compound & case & method & remark & ΔE$_{removal}$ at the most favorable site found, with any ligands drawn from the surface [eV] \\
\hline
initially unpassivated silicon (111), 2×2 adatom model with rest atoms, after adsorbing 5.2 bromine atoms per nm² & removal of one surface atom as SiBr(g), 1.53 nm² slab cell & r²SCAN+rVV10 & not checked against measurements; a rebuilt layer, which a real surface needn't reach; an upper bound & 3.47 \\